Computed values

optB88-vdW//rev-vdW-DF2 gives the elementary step H2* → 2H* on Mo(321) with a C precoverage of 7.2 × 10¹⁴ atoms/cm² (surface cell area 1.11 nm²) (remark: the same calculation in rev-vdW-DF2 missed its lab check on clean surfaces' barriers; the surface itself rearranges) an activation energy from the adsorbed reactant of 0.10 eV, an E_TS − E(separately adsorbed products) of 0.80 eV and a transition-state energy referenced to the vapour-phase reactant of -0.36 eV.